Calculated properties

Task: estimate the DFT-r2SCAN result for ZnSbP in I212121 (using the ZnAsP cell parameters).
Answer: lowest optical phonon frequency at Γ (imaginary shown as negative) 70.72 cm^-1

Task: estimate the MACE-MPA-0 (machine-learned potential) result for SnAu2Y2 in Immm (using the Y2Pt2Sn cell parameters).
Answer: lowest optical phonon frequency at Γ (imaginary shown as negative) 45.45 cm^-1

Q: What does DFT-HSE06 give for L12 Ru3Nb ((111) plane strained biaxially by -1.6%)?
A: The lowest optical phonon frequency at Γ (imaginary shown as negative) is 138.9 cm^-1.

Task: estimate the DFT-PBEsol result for Ni6CuNb in Cmmm (at p = 2 GPa).
Answer: lowest optical phonon frequency at Γ (imaginary shown as negative) 95.67 cm^-1

Q: What does MACE-MPA-0 (machine-learned potential) give for CsB2NbO6 in R-3m?
A: The lowest optical phonon frequency at Γ (imaginary shown as negative) is 63.96 cm^-1.

Task: estimate the PET-OMAD-S (machine-learned potential) result for Zn3BeS4 in I-42m.
Answer: lowest optical phonon frequency at Γ (imaginary shown as negative) 101.3 cm^-1

Q: What does SevenNet-l3i5 (machine-learned potential) give for SnZn2AuNa in I4mm?
A: The lowest optical phonon frequency at Γ (imaginary shown as negative) is 36.40 cm^-1.

Q: What does PET-OMat-S+D3(BJ) (machine-learned potential) give for orthorhombic Bi2S3?
A: The lowest optical phonon frequency at Γ (imaginary shown as negative) is 35.68 cm^-1.

Task: estimate the DFT-r2SCAN result for Cu3Ag2Ta in P4mm (at p = 16 GPa).
Answer: lowest optical phonon frequency at Γ (imaginary shown as negative) 87.61 cm^-1

Q: What does DFT-HSE06 give for MnRh2Sb in Fm-3m (on the lattice of MnCo2Sb)?
A: The lowest optical phonon frequency at Γ (imaginary shown as negative) is 218.8 cm^-1.

Q: What does DFT-r2SCAN give for spinel Ti2MgO4 (uniaxial [001] strain of +2%)?
A: The lowest optical phonon frequency at Γ (imaginary shown as negative) is 181.3 cm^-1.

Task: estimate the DFT-HSE06 result for ZnGePAs in R3m.
Answer: lowest optical phonon frequency at Γ (imaginary shown as negative) 70.46 cm^-1